gas-phase reaction SeMe(hmds) → SeMe + hmds, hmds: bis(trimethylsilyl)amido; a collision-limit estimate on ωB97M(2)//PBE0-D3(BJ) (remark: not checked against measurements); log10 of the upper limit to the high-pressure-limit rate constant (s⁻¹) at 200 °C: -9.9; log10 of the upper limit to the high-pressure-limit rate constant (s⁻¹) at 300 °C: -4.7; log10 of the upper limit to the high-pressure-limit rate constant (s⁻¹) at 400 °C: -1.1